Computed values

Within r²SCAN+rVV10, a free-standing (111) film of 6 cation layers cut from polar orthorhombic (Pca21) ZrO2 (polar axis c, with 1 × (OH⁻ added on the positive face and H⁺ added on the negative face), doped with 2 Gd for Zr and 1 O vacancy per 46 Å² cell, dopants in the outermost cation layer at the polarization's negative face) (remark: not checked against measurements; includes a lasting rearrangement of the host) is found to have an average effective coordination number of Gd of 6.0, a mean Gd bond distance of 2.301 Å, a ⟨q_Bader⟩ of Gd of 2.12 e, a shortest interatomic distance d(Gd–Gd) of 3.59 Å, a distance from the O vacancy to the nearest Gd atom of 2.04 Å and an average bond vector change in regions remote from the dopants of 0.00 Å.